SiCO4 (Cmmm), at 3 GPa
functional: PBE+D3(BJ)
unit cell dimension a: 5.958 angstrom
cell parameter along the b axis: 6.182 angstrom
unit-cell edge length c: 2.420 angstrom
theoretical density: 3.879 g cm⁻³
avg. NN distance rNN: 1.626 angstrom
shortest Si nearest-neighbour distance: 1.671 angstrom